Compound, Functional, Remark, "log10(k∞,max/s⁻¹) at 200 °C", "log10(k∞,max/s⁻¹) at 300 °C", "log10(k∞,max/s⁻¹) at 400 °C"
gas-phase reaction PMe2(SH) → PMe2 + SH, a collision-limit estimate on ωB97M-V//PBE0-D3(BJ), not checked against measurements, -14.9, -9.2, -5.2